formula	space group	case	functional	remark	result
Ba4 O9 Ta2	P6_3/m	substitutional Bi impurity at the Ta site, 1 of 4 replaced	DFT (r2SCAN)	-	a 6.136 Å; unit-cell parameter c 16.61 Å; mean dopant–neighbour distance over the 3 closest atoms 2.041 Å; lattice volume change on a per-atom basis 1.706 %
(100) Cl5 Cs2 Tl1 surface	I4mm	d_slab = 15.4 Å	PET-OMAD-S+D3(BJ) (machine-learned potential)	-	surface energy σ 0.21 J m-2
C5 Nb2 Ti2 W1	R3m	neutral vacancy on the C sublattice (next to 3 Nb and 3 Ti), 40 atoms per supercell, pure elements as reference	DFT (r2SCAN)	-	ΔE_f 0.85 eV
Au4 Ga1 La2 Si3	C222	substitutional In impurity at the Si site (4-fold site), 1 of 9 replaced	OFR2	-	near-Fermi-level density of states (DOS, window half-width ≈ 0.4 eV) 0.352 states/eV per atom
Pt8Ge	I4/mmm	(100) surface, 16.5 Å film	r2SCAN+SOC	doubtful: it includes the strain energy of another functional's geometry	surface energy σ 1.55 J m-2
cubic rubidium nickel fluoride	Pm-3m	-	LDA+U	-	largest local spin magnetic moment μ_spin 1.717 μB
(0001) Ag4 Al2 Mg1 surface	R-3m	d_slab = 6.9 Å	hybrid DFT (HSE06)	-	near-Fermi-level density of states (DOS, window half-width ≈ 0.2 eV) 0.230 states/eV per atom
CoPd5	R32	Ni substituting for Co, 1 in 4	PBEsol+DMFT	-	largest lasting magnetic moment of any d shell in the paramagnetic regime 1.912 μB; maximum short-time (τ = 0) d-shell moment 2.033 μB
tungstic oxide (WO3)	Pbcm	substitutional S impurity at the O site (site 1 of 3), 1 of 24 replaced	DFT (PBEsol)	-	substitution energy E_sub 3.69 eV
(001) Au1 Pd4 surface	Immm	d_slab = 13.9 Å	DFT (r2SCAN)	-	work function 4.92 eV
NaCoNi2O6	C2/m	-	r2SCAN+rVV10	doubtful	directional harmonic mean hole mass ⟨1/m_h*⟩⁻¹ 5.687 m₀
S3 Sc4 Se1	Cmmm	-	DFT-LDA	-	near-Fermi-level density of states (DOS, window half-width ≈ 0.4 eV) 0.501 states/eV per atom
(10-10) Co1 Fe1 Ni2 surface	P-3m1	d_slab = 8.5 Å	hybrid DFT (HSE06)	-	work function 4.34 eV
Al1 Ge4 La2 Zn3	P-4m2	-	hybrid DFT (HSE06)	-	heat of formation -0.46 eV atom⁻¹
Co1 Rh1 V6	Pm-3	substitutional Ni impurity at the Co site, 1 of 4 replaced	hybrid DFT (HSE06)	-	near-Fermi-level density of states (DOS, window half-width ≈ 0.4 eV) 0.590 states/eV per atom
La2 Mg1 O1 Y1	P4/mmm	neutral antisite Y on the La sublattice, 30 atoms per supercell, pure elements as reference	PET-MAD-S 1.6 (machine-learned potential)	-	ΔE_f 0.08 eV
Cr4 Ge1 Si1 W2	P4/mmm	-	HSEsol	-	magnetic moment 0.54 μB/atom
Ge1 Pt2 Si2	P-1	neutral vacancy on the Pt sublattice (9-fold site), cell size N_atoms = 30	r2SCAN+D3(BJ)	-	near-Fermi-level density of states (DOS, window half-width ≈ 0.4 eV) 0.322 states/eV per atom
(100) In1 Pt8 surface	I4/mmm	d_slab = 16.8 Å	HSE12s	doubtful: it includes the strain energy of another functional's geometry	surface energy σ 2.03 J m-2
Cl8 Hf3 Zr1	Cm	-	DFT-LDA	doubtful	directional harmonic mean hole mass ⟨1/m_h*⟩⁻¹ 0.566 m₀
CsCl-type NiMn	-	-	DFT-LDA	-	near-Fermi-level density of states (DOS, window half-width ≈ 0.4 eV) 0.914 states/eV per atom; spin polarisation near the Fermi level -34.04 %; largest local spin magnetic moment μ_spin 3.372 μB
C1 Hf2 Sn1	R-3m	substitutional Y impurity at the Hf site, 1 of 14 replaced	hybrid DFT (HSE06)	-	substitution energy E_sub 0.00 eV
Mg5 Si3	Fmmm	substitutional As impurity at the Si site (5-fold site), 1 of 12 replaced	PET-MAD-S 1.6 (machine-learned potential)	-	substitution energy E_sub -0.92 eV
Mo2 S5 Te3 V2	P3m1	-	rVV10	-	near-Fermi-level density of states (DOS, window half-width ≈ 0.4 eV) 0.436 states/eV per atom; spin polarisation near the Fermi level -19.93 %; largest local spin magnetic moment μ_spin 0.724 μB